Simulation summary

Task: estimate the r²SCAN result for orthorhombic Ca2ZnIn3 [Pmm2].
Answer: Zn 3d orbital occupancy per atom 10, centre of gravity of the occupied Zn 3d states with respect to the Fermi energy -7.61 eV, In 5s orbital occupancy per atom 1.3, centre of gravity of the occupied In 5s states with respect to the Fermi energy -5.95 eV, In 5p orbital occupancy per atom 2.8 and centre of gravity of the occupied In 5p states with respect to the Fermi energy -2.44 eV

Q: What does r²SCAN give for monoclinic Sr4CaAg [C2/c]?
A: The Ag 4d orbital occupancy per atom is 9.9 and the centre of gravity of the occupied Ag 4d states with respect to the Fermi energy is -5.01 eV.

Task: estimate the r²SCAN result for hexagonal BaPtAu3 [P63/mmc].
Answer: Ba 5p orbital occupancy per atom 6.0, centre of gravity of the occupied Ba 5p states with respect to the Fermi energy -13.66 eV, Pt 5d orbital occupancy per atom 9.2, centre of gravity of the occupied Pt 5d states with respect to the Fermi energy -2.65 eV, Au 5d orbital occupancy per atom 9.8 and centre of gravity of the occupied Au 5d states with respect to the Fermi energy -4.34 eV

Q: What does r²SCAN+U give for trigonal rubidium iron molybdate (RbFeMo2O8) [P-3]?
A: The Rb 4p orbital occupancy per atom is 6.0, the normalized first moment of the occupied Rb 4p projected density of states about the VBM is -8.06 eV, the Fe 3d orbital occupancy per atom is 5.5, the normalized first moment of the occupied Fe 3d projected density of states about the VBM is -5.38 eV, the Mo 4d orbital occupancy per atom is 3.4 and the normalized first moment of the occupied Mo 4d projected density of states about the VBM is -3.43 eV.

Task: estimate the r²SCAN+rVV10 result for C28H36N2 [P-1].
Answer: C 2p orbital occupancy per atom 2.9, normalized first moment of the occupied C 2p projected density of states about the VBM -4.27 eV, H 1s orbital occupancy per atom 0.7, normalized first moment of the occupied H 1s projected density of states about the VBM -5.04 eV, N 2p orbital occupancy per atom 3.5 and normalized first moment of the occupied N 2p projected density of states about the VBM -3.05 eV

Q: What does r²SCAN+rVV10 give for Pd3VTe8 [C2/m]?
A: The Te 5p orbital occupancy per atom is 4.2 and the centre of gravity of the occupied Te 5p states with respect to the Fermi energy is -3.16 eV.

Task: estimate the r²SCAN result for tetragonal Sm2O2Te [I4/mmm].
Answer: Sm 5d orbital occupancy per atom 1.4, normalized first moment of the occupied Sm 5d projected density of states about the VBM -3.79 eV, O 2p orbital occupancy per atom 4.8, normalized first moment of the occupied O 2p projected density of states about the VBM -3.74 eV, Te 5s orbital occupancy per atom 1.7 and normalized first moment of the occupied Te 5s projected density of states about the VBM -10.32 eV

Task: estimate the r²SCAN+rVV10 result for orthorhombic CaSn4Te5 [Immm].
Answer: Sn 5s orbital occupancy per atom 1.9, normalized first moment of the occupied Sn 5s projected density of states about the VBM -6.46 eV, Sn 5p orbital occupancy per atom 1.9, Te 5s orbital occupancy per atom 1.8, normalized first moment of the occupied Te 5s projected density of states about the VBM -11.61 eV and Te 5p orbital occupancy per atom 4.5